Computed values

At the HSE06 level, a Cr_Zn center in wurtzite ZnO (space group P6₃mc, No. 186) (global-minimum configuration found for each charge state) (remark: not checked against measurements) shows a lowest principal value of the elastic dipole (positive if it expands the crystal) (charge +1, Fermi level at the valence band top) of -0.7 eV, a middle principal value of the elastic dipole (positive if it expands the crystal) (charge +1, Fermi level at the valence band top) of 1.2 eV and a highest principal value of the elastic dipole (positive if it expands the crystal) (charge +1, Fermi level at the valence band top) of 4.9 eV.

At the PBE0-D3(BJ)//ωB97X-D3(BJ) level, the gas-phase silylation NbH3Cp2 + SiH4 → NbH3(SiH3)Cp + CpH (remark: not checked against measurements) shows a reaction enthalpy at 298 K of 269.5 kJ/mol.

At the RPBE//r²SCAN+rVV10 level, the reaction AsH* → As* + H* (decomposition of an adsorbed fragment; the group's H moves to a surface Ge atom that is two bonds from its site) bridging the two atoms of one dimer (Ge and Ge) on Ge(001)-(2×1), bare except at the reaction site (periodic surface cell, 2.56 nm²) (remark: not checked against measurements) shows a reaction energy of 0.47 eV.

At the HSE06 level, an O vacancy with 2 N in place of 2 O beside it near the interface of amorphous SiO₂ on amorphous InGaZnO₄ (3.3 Å into the a-InGaZnO₄ from interface 1) (remark: one site in one model; this method missed its lab check) shows an isotropic N-14 hyperfine coupling of the atom with the most spin (charge state +1) of 28.6 MHz.